Computed values

crystal, space group, theory, result
Sc4AlN5, C2/m, PET-OMAD-S (machine-learned potential), isotropic shear modulus μ (Hill approximation) 156.3 GPa; E_VRH 375.3 GPa; Poisson's ratio (Hill) 0.200; longitudinal sound velocity vl (polycrystalline) 9.809 km s⁻¹; transverse wave speed cT in a polycrystalline solid 6.005 km s⁻¹; Debye temperature from elastic constants 898.5 K
BiSb3Se3Te3, Cm, PET-MAD-S 1.6+D3(BJ) (machine-learned potential), isotropic shear modulus μ (Hill approximation) 18.17 GPa; E_VRH 45.86 GPa; highest zone-center phonon frequency of the computed cell 190.1 cm-1; Sb4Se3Te3–Bi4Se3Te3 mixing energy (C2/m endmembers as reference) -1.776 meV atom⁻¹; Poisson's ratio (Hill) 0.262
BaSrCa2F8, P2/m, PBE, isotropic shear modulus μ (Hill approximation) 31.40 GPa; E_VRH 82.72 GPa; highest zone-center phonon frequency of the computed cell 356.1 cm-1; BaCaF4–SrCaF4 mixing energy (R-3m endmembers as reference) 5.080 meV atom⁻¹; Poisson's ratio (Hill) 0.317; longitudinal sound velocity vl (polycrystalline) 5.455 km s⁻¹
Hf4ZrTiN6, Cm, SevenNet-l3i5 (machine-learned potential), isotropic shear modulus μ (Hill approximation) 119.1 GPa; E_VRH 309.6 GPa; Poisson's ratio (Hill) 0.300
Ti3GaAl2, P2/m, MACE-MPA-0 (machine-learned potential), isotropic shear modulus μ (Hill approximation) 70.83 GPa; E_VRH 178.6 GPa
Ni2Cu3, Immm, MACE-MPA-0 (machine-learned potential), isotropic shear modulus μ (Hill approximation) 59.54 GPa; E_VRH 157.6 GPa
Sc4InN5, R-3m, MACE-MPA-0 (machine-learned potential), isotropic shear modulus μ (Hill approximation) 127.4 GPa; E_VRH 310.3 GPa; C11 391.4 GPa; C12 104.0 GPa; C13 82.13 GPa; C33 337.3 GPa
Cs2CdS2O6, R-3m, SevenNet-l3i5+D3(BJ) (machine-learned potential), isotropic shear modulus μ (Hill approximation) 16.28 GPa; E_VRH 41.80 GPa; C11 78.09 GPa; C12 39.07 GPa; C13 17.89 GPa; C33 29.96 GPa
Fe3Ni4, R-3m, MACE-MPA-0 (machine-learned potential), isotropic shear modulus μ (Hill approximation) 73.65 GPa; E_VRH 193.6 GPa; C11 281.0 GPa; C12 115.0 GPa; C13 106.7 GPa; C33 351.8 GPa
Na2BaCdSb2, Pmc21, PBEsol, isotropic shear modulus μ (Hill approximation) 13.85 GPa; E_VRH 35.98 GPa; highest zone-center phonon frequency of the computed cell 183.3 cm-1; Poisson's ratio (Hill) 0.300; longitudinal sound velocity vl (polycrystalline) 3.139 km s⁻¹; transverse wave speed cT in a polycrystalline solid 1.679 km s⁻¹
MgGeN2, R3m, PBEsol, isotropic shear modulus μ (Hill approximation) 69.66 GPa; E_VRH 178.8 GPa; C11 259.6 GPa; C12 92.57 GPa; C13 58.99 GPa
HfTaNbC3, P3m1, MACE-MPA-0 (machine-learned potential), isotropic shear modulus μ (Hill approximation) 208.6 GPa; E_VRH 517.1 GPa; C11 593.5 GPa; C12 181.8 GPa; C13 209.6 GPa; C33 590.9 GPa
Mg2La12InPb, P1, PET-OMat-S (machine-learned potential), isotropic shear modulus μ (Hill approximation) 13.75 GPa; E_VRH 35.96 GPa; highest zone-center phonon frequency of the computed cell 187.1 cm-1; MgLa6In–MgLa6Pb mixing energy (Cm endmembers as reference) -0.398 meV atom⁻¹
HfTiTa4Nb2C8, P-1, SevenNet-l3i5 (machine-learned potential), isotropic shear modulus μ (Hill approximation) 167.2 GPa; E_VRH 421.7 GPa; highest zone-center phonon frequency of the computed cell 702.1 cm-1; TiTa2NbC4–HfTa2NbC4 mixing energy (C2/m endmembers as reference) 3.230 meV atom⁻¹; Poisson's ratio (Hill) 0.261; longitudinal sound velocity vl (polycrystalline) 6.771 km s⁻¹
Cs2AgInBr2Cl4, I4/mmm, MACE-MPA-0 (machine-learned potential), isotropic shear modulus μ (Hill approximation) 8.40 GPa; E_VRH 21.85 GPa; highest zone-center phonon frequency of the computed cell 231.8 cm-1; Poisson's ratio (Hill) 0.300; longitudinal sound velocity vl (polycrystalline) 2.699 km s⁻¹; transverse wave speed cT in a polycrystalline solid 1.442 km s⁻¹
Ag2CuSn, Pmn21, PET-MAD-S 1.6 (machine-learned potential), isotropic shear modulus μ (Hill approximation) 22.72 GPa; E_VRH 62.91 GPa; Poisson's ratio (Hill) 0.385; longitudinal sound velocity vl (polycrystalline) 3.557 km s⁻¹; transverse wave speed cT in a polycrystalline solid 1.540 km s⁻¹; Debye temperature from elastic constants 200.5 K